formula	symmetry	system	functional	remark	average electron effective mass [m₀]
trigonal TlNiAlF6	P312, no. 149	-	PBEsol	-	4.86
triclinic C34H44	P-1, no. 2	pressurized to 1 GPa	HISS	-	3.24
orthorhombic Cs3KRb2O6	Imm2, no. 44	(001) biaxial strain, ε∥ = +2.4%, ε⊥ = 0	r2SCAN	-	0.64
orthorhombic RbTl3I4	Cmmm, no. 65	-	vdW-DF3-opt1	doubtful	0.31
tetragonal Rb2MoOCl5	I4mm, no. 107	+2% (110) biaxial strain	PBEsol	doubtful	1.69
ZnAl2O4 spinel	Fd-3m	+3.6% biaxial strain in the (111) plane, other dimensions held	GLLB-SC	-	0.38
triclinic C5H4N2O3S2	P-1, no. 2	pressurized to 1 GPa	r²SCAN+rVV10	-	2.06
cubic Fr2NiF6	Fm-3m, no. 225	+1.5% (001) biaxial strain	PBEsol	doubtful	5.35
C8H6Br4	P-1	-	HSE06+D3(BJ)	doubtful	2.52
cubic MnRh2S4	Fd-3m, no. 227	-	LDA	-	0.41
orthorhombic ordered Cd0.5Zn0.5SnO2	Imm2, no. 44	-	vdW-DF-cx	-	0.75
CsCl-type caesium bromide	Pm-3m, no. 221	-	r2SCAN	-	0.32